According to HSE06 on r²SCAN geometries, Fe substituting for Si at the C-core basal-plane 90° Shockley partial in SiC (P63mc, No. 186) (4H polytype, Burgers vector 1/3⟨1-100⟩, line along ⟨11-20⟩, glide plane (0001), core structure: glide set, with the double-period reconstruction, one defect per 12.3 Å of line) (remark: not checked against measurements) has a lowest-formation-energy charge state in the dislocation core, E_F at midgap of 0.00 e, a most stable charge state in the bulk with the Fermi level at mid-gap of -1 e, a core-site defect level (0/-1) above bulk E_v of 1.62 eV, a core-site defect level (-1/-2) above bulk E_v of 2.62 eV, an ε(+2/+1) − E_VBM in the bulk of 0.07 eV and an ε(+1/0) − E_VBM in the bulk of 0.41 eV.
According to HSE06 on r²SCAN geometries, a vacant Ga site at the Ga-core Lomer edge dislocation in GaP (F-43m, No. 216) (Burgers vector 1/2⟨110⟩, line along ⟨110⟩, glide plane (001), core structure: 5/7 ring, one defect per 15.4 Å of line) (remark: not checked against measurements; the crystal between the cell's cores is strongly sheared; a neighbour fills the vacancy at the core or in the bulk) has a lowest-formation-energy charge state in the dislocation core, E_F at midgap of 1 e, a most stable charge state in the bulk with the Fermi level at mid-gap of -2 e, an ε(+3/+1) − E_VBM in the bulk of 0.37 eV, an ε(+1/-2) − E_VBM in the bulk of 1.01 eV and an ε(-2/-3) − E_VBM in the bulk of 1.12 eV.
At the HSE06 on r²SCAN geometries level, Ge on As's site at the As core of the 30° Shockley partial in GaAs (F-43m) (Burgers vector 1/6⟨112⟩, line along ⟨110⟩, glide plane (111), core structure: glide set, with its core atoms paired along the line, one defect per 16.0 Å of line) (remark: not checked against measurements) shows a lowest-formation-energy charge state in the dislocation core, E_F at midgap of -1 e and a most stable charge state in the bulk with the Fermi level at mid-gap of -1 e.